First-principles data

SrAl2HfO6 (space group P4/mmm) by SevenNet-l3i5 (machine-learned potential) => bulk modulus K 188 GPa
lithium metatantalate (space group Cmcm) by PBE => formation energy per atom -2.54 eV atom⁻¹; vs measured: LiTaO3 (hexagonal, R3c): formation enthalpy = -1419.2 kJ/mol (298 K)